Computed values

* Ti3CoPd2Ge3 [Amm2]: GGA-PBE (remark: doubtful: it includes the strain energy of another functional's geometry) E_form -0.60 eV per atom
* IrNiCuAl3(110) surface [P4mm, #99], slab thickness = 4.2 Å: r²SCAN (remark: doubtful: it includes the strain energy of another functional's geometry) surface energy σ 1.75 J/m²
* Mg2CdO3(110) surface [I4/mmm, #139], slab thickness = 8.9 Å: GGA-PBEsol EA 3.21 eV
* Ru2PtNi(110) surface [Pmmm, #47], slab thickness = 8.7 Å: r²SCAN DOS near EF (about ±0.2 eV) 1.477 states/eV per atom
* Al4SbAs2P [P-42m]: WC V/N 24.1 Å3/atom
* BaCu2As2 [I4/mmm], Al substituting for Cu, 1 in 10: r²SCAN DOS near EF (about ±0.4 eV) 0.441 states/eV per atom
* GeSi2O6 [C2, #5], Ga_Ge defect, on 1 of 4 sublattice sites: GGA-PBEsol substitutional energy 2.13 eV
* B2 NiMn [Pm-3m], (110) surface, 4.1 Å film: GGA-PBEsol mean NN distance 2.405 angstrom, geometric slab thickness excluding atomic radii 2.158 angstrom, minimum interatomic distance 2.405 angstrom